Calculated properties

r2SCAN+rVV10 run on Na₂BiSbTe₄ (P2/m, #10), point defect Ti_Sb, 1 out of 4 finished: total magnetization of the cell = 1 μ_B, highest spin magnetic moment among all atomic sites = 0.986 μ_B